PBEsol on r2SCAN+rVV10 geometries predicts that SrTiO₃ (perovskite, 4 f.u.) with In-for-Ti substitution (×1) and interstitial H (×1) (minimum-energy configuration among those sampled, fully optimized, P1 symmetry, a ≤ b ≤ c in pseudocubic notation) (remark: not checked against measurements) has a mean Born dynamical charge of indium in the a direction of 4.11 e, a bb component of the Born effective charge tensor averaged over In sites of 3.42 e, a mean indium Born dynamical charge along c of 4.28 e, a mean Born dynamical charge of oxygen in the a direction of -2.94 e, a bb component of the Born effective charge tensor averaged over O sites of -2.66 e and a mean oxygen Born dynamical charge along c of -2.61 e.
PBEsol on r2SCAN+rVV10 geometries gives (In + V)-doped rutile TiO₂ (8-f.u. cell, Ti sites substituted with 1 In and 1 V) (lowest-energy configuration in the search, zero-stress geometry, symmetry P1, a ≤ b along the parent rutile axes) (remark: not checked against measurements) a mean Born dynamical charge of indium in the a direction of 3.40 e, a bb component of the Born effective charge tensor averaged over In sites of 3.65 e, a mean indium Born dynamical charge along c of 4.45 e, a mean Born dynamical charge of oxygen in the a direction of -2.69 e, a bb component of the Born effective charge tensor averaged over O sites of -2.66 e and a mean oxygen Born dynamical charge along c of -3.32 e.